Calculated properties

At the PBEsol ΔSCF on r²SCAN+rVV10 geometries level, a surface O atom (bonded to Si, and to Hf of the adsorbate; 0.2 Å below the adsorbate-free surface's top heavy atom) beside the adsorbed product of the step O-H* + HfCp(NMe2)3 → O-Hf(C5H5)(NMe2)2* + HNMe2 on (101) surface of α-cristobalite SiO2 with a single-silanol density of 4.9 nm⁻² (adsorbed at an areal density of 0.61/nm²) (remark: its lab check passed, but had no case like this; the product may have lower forms) shows a core-level O 1s binding energy (from the vacuum level of the adsorbate-free surface, calibrated to one measured line) of 536.56 eV and a core-level O 1s binding-energy shift (relative to the substrate's own line) of -1.38 eV. At the PBEsol ΔSCF on r²SCAN+rVV10 geometries level, a surface O atom (bonded to 3 Al, and to Sn of the adsorbate; 0.1 Å below the adsorbate-free surface's top heavy atom; one of 3 alike) beside reacted SnCl4 (split into Cl3Sn (on Al and O) and Cl (on Al)) on bare α-Al2O3 (0001) substrate (adsorbed at an areal density of 0.73/nm²) (remark: its lab check passed, but had no case like this; other products may be lower) shows a core-level O 1s binding energy (from the vacuum level of the adsorbate-free surface, calibrated to one measured line) of 536.98 eV and a core-level O 1s binding-energy shift (relative to the substrate's own line) of 1.52 eV. At the HSE06 ΔSCF on r²SCAN+rVV10 geometries level, a surface O atom (bonded to H and Ga, and to Zn of the adsorbate; donating an H bond to O; 0.2 Å above the adsorbate-free surface's top heavy atom) beside intact adsorbed ZnMe2 on a-InGaZnO4 (6.9 OH/nm²) (adsorbed at an areal density of 0.86/nm²) (remark: its lab check passed, but had no case like this; one small patch, and a learned potential made the glass; the surface is metastable, as it has a lower form) shows a core-level O 1s binding energy (from the vacuum level of the adsorbate-free surface, calibrated to one measured line) of 536.59 eV and a core-level O 1s binding-energy shift (relative to the substrate's own line) of 2.05 eV. According to r²SCAN ΔSCF on r²SCAN+rVV10 geometries, a surface O atom (bonded to 2 Hf, and to In of the adsorbate; level with the adsorbate-free surface's top heavy atom) beside intact adsorbed InMe3 on bare (-111) surface of monoclinic HfO2 (adsorbed at an areal density of 0.76/nm²) (remark: its lab check passed, but had no case like this) has a core-level O 1s binding energy (from the vacuum level of the adsorbate-free surface, calibrated to one measured line) of 534.74 eV, a core-level O 1s binding-energy shift (relative to the substrate's own line) of -0.74 eV, an initial-state part of the O 1s shift (relative to the substrate's own line) of -0.82 eV and a final-state (screening) part of the O 1s shift (relative to the substrate's own line) of 0.08 eV. According to RPBE ΔSCF on r²SCAN+rVV10 geometries, an O atom (bonded to C and Hf; one of 4 alike) of gaseous tetramethoxohafnium (Hf(OMe)4) (gas phase, single molecule) (remark: its lab check passed, but lacked some of these elements) has a core-level O 1s binding energy (from the vacuum level, calibrated to one measured line) of 536.77 eV and a core-level O 1s binding-energy shift (relative to O bonded to 2 H in gaseous H2O) of -3.13 eV. At the PBEsol ΔSCF on r²SCAN+rVV10 geometries level, an O atom (in CO; bonded to C) of reacted W(CO)6 (split into C5O5W (on Cu) and CO (on Cu)) on clean Cu(111) (adsorbed at an areal density of 1.14/nm²) (remark: its lab check passed, but had no case like this; other products may be lower) shows a core-level O 1s binding energy (from the Fermi level, calibrated to one measured line) of 531.44 eV. At the HSE06 ΔSCF on r²SCAN+rVV10 geometries level, an O atom (bonded to H and C, and to Ge of the surface) of intact adsorbed MeOH on bare Ge(100), with buckled dimers (p(2×2)) (coverage 0.78 per nm²) (remark: less sure, as electrons probably drifted into a level that the hole pulls down) shows a core-level O 1s binding energy (from the vacuum level of the adsorbate-free surface, calibrated to one measured line) of 538.94 eV. At the r²SCAN ΔSCF on r²SCAN+rVV10 geometries level, an O atom (in CH2O2; bonded to H and C) of reacted HCOOH (inserted into a surface Si-Si bond) on chlorine-passivated Si(100)-2×1 surface with a single Cl on every dimer atom (adsorbed at an areal density of 0.85/nm²) (remark: other products may be lower) shows a core-level O 1s binding energy (from the vacuum level of the adsorbate-free surface, calibrated to one measured line) of 538.52 eV. At the PBEsol ΔSCF on r²SCAN+rVV10 geometries level, a hydroxylated monoclinic ZrO2(-111) slab carrying 2.3 terminal OH groups, 2.3 bridging OH groups and 2.3 H2O molecules per square nanometer of surface (remark: its lab check passed, but had no case like this) shows a core-level O 1s binding energy (interior line, about 5 Å deep, from the vacuum level, calibrated to one measured line) of 534.66 eV. According to HSE06 ΔSCF on r²SCAN+rVV10 geometries, a surface O atom (bonded to H and 2 Zn; donating an H bond to O; 0.2 Å above the adsorbate-free surface's top heavy atom) beside reacted EtOH (split into C2H5O (on Zn) and H (on O)) on hydroxylated (0001) surface of wurtzite ZnO with 5.6 bridging OH groups per nm² (adsorbed at an areal density of 0.92/nm²) (remark: the slab has an unscreened polarization field; the slab's own field lowers the top's lines by roughly 0.2 eV against the substrate's; other products may be lower) has a core-level O 1s binding energy (from the vacuum level of the adsorbate-free surface, calibrated to one measured line) of 533.38 eV and a core-level O 1s binding-energy shift (relative to the substrate's own line) of 0.27 eV.